DFT results

hydroxylated monoclinic ZrO2 (-111) surface with a bridging OH density of 4.5 nm⁻², tetrakis(tert-butoxo)hafnium adsorbed, 1.33 nm² cell by transition-state theory on r2SCAN+rVV10 (remark: not checked against measurements; includes a rearrangement of the surface) => Arrhenius activation energy of molecular desorption (250 °C) 2.54 eV, log10 of the prefactor of molecular desorption in s⁻¹ (250 °C) 24.6, log10 of the rate constant of molecular desorption in s⁻¹ (150 °C) -5.6, log10 of the rate constant of molecular desorption in s⁻¹ (250 °C) 0.2, log10 of the rate constant of molecular desorption in s⁻¹ (350 °C) 4.1, log10 of the rate constant of molecular desorption in s⁻¹ (450 °C) 6.9
Al2O3 on (001) germanium, O atom (bonded to 1 Ge at 1.85 Å and 2 Al at 1.89 to 1.90 Å; 1.3 Å into the amorphous Al2O3 from the interface) in a stack by HSE06 ΔSCF (remark: atoms' shifts narrowly missed their lab check; one small model of the interface) => core-level O 1s binding-energy shift (relative to the mean line inside the amorphous Al2O3) -0.29 eV
gas-phase dissociative ionization e⁻ + SeH(NEtMe) → SeH⁺ + NEtMe + 2 e⁻ by B2GP-PLYP-D3(BJ)//ωB97X-D3(BJ) (remark: not checked against measurements) => thermochemical threshold energy at 0 K 11.70 eV
bare W(110), C atom (in C2H5Zn; bonded to 2 H, C and Zn) of reacted ZnEt2 (split into C2H5Zn (on W) and C2H5 (on W)), coverage 0.88 per nm² by RPBE ΔSCF on r2SCAN+rVV10 geometries (remark: its lab check passed, but had no case like this; other products may be lower) => core-level C 1s binding energy (from the Fermi level, calibrated to one measured line) 283.25 eV
wurtzite BeO [P63mc], P on O's site by r2SCAN => distance from the P atom to its nearest neighbour, Be (charge 0) 1.93 Å, displacement of the P atom from the lattice site (charge 0) 0.07 Å, distance from the P atom to its nearest neighbour, Be (charge -1) 1.89 Å, displacement of the P atom from the lattice site (charge -1) 0.01 Å
bare RuAl (110) substrate, surface Ru atom (bonded to 6 Al and 4 Ru, and to N of the adsorbate; 0.3 Å above the adsorbate-free surface's top heavy atom; one of 2 alike) beside intact adsorbed ZrCp(NMe2)3, coverage 1.00 per nm² by PBEsol ΔSCF on r2SCAN+rVV10 geometries (remark: its lab check passed, but had no case like this; its calibration, in a metal, may not carry over) => core-level Ru 3d5/2 binding energy (from the Fermi level, calibrated to one measured line) 278.97 eV
the reaction SiClN(CH3)2* → N(CH3)2* + SiCl* on Co/Si-terminated CoSi(100) by harmonic transition-state theory on RPBE//rev-vdW-DF2 => log10 of the forward rate constant in s⁻¹ (200 °C) 2.5, log10 of the forward rate constant in s⁻¹ (300 °C) 4.4, log10 of the forward rate constant in s⁻¹ (400 °C) 5.8, log10 of the backward rate constant in s⁻¹ (300 °C, per site at unit coverages) 5.4
Cl-covered Si(001)-2×1, reaction Ge2H6(g) + Cl* → GeH3* + GeH3Cl(g) (exchange with a surface group; the two bonds swap partners) at a surface Ge atom next to Ge, 2.36 nm² cell by transition-state theory on HSE06-D3(BJ)//r2SCAN+rVV10 (remark: not checked against measurements) => log10 of the rate of crossing the barrier in s⁻¹ (from the gas at 1 Torr, per free site, 400 °C) -12.7, log10 of the rate of crossing the barrier in s⁻¹ (from the gas at 1 Torr, per free site, 600 °C) -9.4, log10 of the rate of crossing the barrier in s⁻¹ (from the gas at 1 Torr, per free site, 800 °C) -7.3, log10 of the rate of crossing the barrier in s⁻¹ (from the gas at 1 Torr, per free site, 1000 °C) -5.9, log10 of the rate constant of crossing the barrier in s⁻¹ (from the adsorbed state, 400 °C) -4.4, log10 of the rate constant of crossing the barrier in s⁻¹ (from the adsorbed state, 600 °C) -0.9